ωB97X-D3(BJ) run on gaseous TiCl3(NHMe)⁺, doublet, cation of: trichloro(methylamido)titanium (remark: the ion is at best metastable) finished: Ti-Cl distance (center to ligand) = 2.121 Å, Ti-N distance = 2.062 Å, smallest Cl-Ti-Cl angle = 114 degrees, largest Cl-Ti-Cl angle = 115 degrees, smallest Cl-Ti-N angle = 103 degrees, largest Cl-Ti-N angle = 106 degrees
ωB97X-D3(BJ) run on the product complex of the gas-phase ligand exchange TiCl4 + AlI3 → TiCl3I + AlClI2, singlet finished: Ti-Cl distance (bond that the reaction breaks) = 2.47 Å, Ti-Cl Mayer bond order (bond that the reaction breaks) = 0.61, Al-I distance (bond that the reaction breaks) = 4.33 Å, Al-I Mayer bond order (bond that the reaction breaks) = 0.00, Ti-I distance (bond that the reaction forms) = 2.47 Å, Ti-I Mayer bond order (bond that the reaction forms) = 1.46
ωB97X-D3(BJ) run on gaseous TiCl(OMe), name: chloro(methoxo)titanium finished: Ti-Cl distance = 2.272 Å, Ti-O distance = 1.801 Å, Cl-Ti-O angle = 174 degrees
ωB97X-D3(BJ) run on protonolysis reaction TiCl4 + (CH3)3CNH2 → Ti((CH3)3CNH)Cl3 + HCl in the gas phase finished: Ti-Cl distance (reacting bond in the first reactant) = 2.16 Å, Ti-Cl Mayer bond order (reacting bond in the first reactant) = 1.20, Hirshfeld charge on the Ti in the first reactant = 0.42 e, H-N distance (reacting bond in the second reactant) = 1.02 Å, H-N Mayer bond order (reacting bond in the second reactant) = 0.99